Computed values

hybrid DFT (HSE06) gives an N dangling bond (backed by three Ga) with added F near the interface of Si3N4 on the polar faces of Al0.25Ga0.75N (1.0 Å into the Al0.25Ga0.75N from interface 2, the N face, (000-1), of Al0.25Ga0.75N against Si3N4) (remark: one site in one model; a lower structure may be missing; the passivant doesn't stay bonded at the defect; the defect moves or rebonds away from this site; a nearby site is lower; a lower state of another sort isn't counted; its depth differs with its charge; this method missed its lab check) a thermodynamic charge transition level ε(0/-1) referenced to the Al0.25Ga0.75N valence band maximum of 1.23 eV.

hybrid DFT (HSE06) gives gallium on the aluminum site near the Al2O3/Al0.25Ga0.75N(0001) interface (interface 1, Al0.25Ga0.75N (0001) (Ga face)/amorphous Al2O3, d = 1.7 Å into the Al2O3, site bonded to 5 O atoms) (remark: one site in one model; a metastable level; this method missed its lab check) a thermodynamic charge transition level ε(-1/-2) referenced to the Al0.25Ga0.75N valence band maximum of 3.64 eV, an Ec − E(-1/-2), Al0.25Ga0.75N of 0.07 eV, an Et − Ev (-1/-2), a-Al2O3 of 4.00 eV and an EC − Et (-1/-2, a-Al2O3) of 1.43 eV.